According to WC, AuCu2Hg [#119] has a computed band gap of 0.00 eV.
At the HSE06+D3 level, C7H9NO2Se [#1] (+1.2% [001] uniaxial strain) shows a computed band gap of 5.22 eV.